Q: What does PBE give for NaHMn2O5 (space group Cm) (remark: not the ground state)?
A: The theoretical density is 3.407 g/cm3, the average distance from each atom to its closest neighbor is 1.729 Å, the unit cell dimension a is 19.21 Å, the b lattice parameter is 3.804 Å, the lattice constant c is 2.862 Å and the conventional unit cell angle β is 94.52 degrees.